Calculated properties

Task: estimate the r2SCAN+rVV10 result for Li12Mg4Pd5Ge5Te3 (R3m).
Answer: density ρ 4.95 g/cc, energy relative to competing phases 42 meV per atom, crystal binding energy relative to isolated atoms 3.34 eV/atom and DOS at the Fermi level 0.23 per eV per atom

Q: What does r2SCAN+rVV10 give for KGaS2 (C2/c)?
A: The density ρ is 2.95 g/cc, the energy relative to competing phases is -134 meV per atom and the crystal binding energy relative to isolated atoms is 3.77 eV/atom.

Q: What does r2SCAN+rVV10 give for anti-bixbyite Mg3As2?
A: The density ρ is 3.16 g/cc, the energy relative to competing phases is -205 meV per atom and the crystal binding energy relative to isolated atoms is 3.09 eV/atom.
Experimentally, Mg3As2 (Ia-3) has a density of 3.148 g/cm³ (Mn2O3 type).

Q: What does r2SCAN+rVV10 give for Cs4GeTe4 (P-43n)?
A: The density ρ is 4.26 g/cc, the energy relative to competing phases is 9 meV per atom and the crystal binding energy relative to isolated atoms is 2.93 eV/atom.